According to PBEsol on HSE06 geometries, the O–B complex (O$_{\mathrm{i}}$–B$_{\mathrm{C}}$) in 4H-SiC (4H polytype, charge +2, spin 1/2, on the quasi-cubic site of C, about Cs symmetry, nucleus: C with 4 Si at 1.84 to 1.90 Å, 2.81 Å from the atom with the most spin, mean of 2 alike) has an isotropic ¹³C hyperfine coupling constant of 7.45 MHz, a b(¹³C) (where A∥ = a + 2b) of 4.84 MHz and a net spin within the atom's Voronoi cell of 0.044 electrons.
At the DD-PBE0 on HSE06 geometries level, a B-vacancy complex (VC–BC) in cubic diamond (C) (charge -1, spin 1, about C3v symmetry, nucleus: C with 4 C at 1.50 to 1.55 Å, 1.5 Å from the atom with the most spin, mean of 6 alike) shows an isotropic ¹³C hyperfine coupling constant of -6.32 MHz, a b(¹³C) (where A∥ = a + 2b) of 1.08 MHz and a net spin within the atom's Voronoi cell of 0.004 electrons.